Simulation summary

Within PBE0-D3(BJ), the gas-phase reaction Pt(vtms)(CO)3 → Pt(vtms)(CO)2 + CO (vtms: vinyltrimethylsilane) is found to have a Pt-C distance to the leaving ligand in the reactant of 1.937 Å, a total Wiberg-Mayer bond order to the leaving ligand of 0.74, a relaxed force constant of the bond that breaks of 214 N/m, a Bader charge on the leaving ligand in the reactant of -0.13 e and an electronic dissociation energy to unrelaxed fragments of 159 kJ/mol.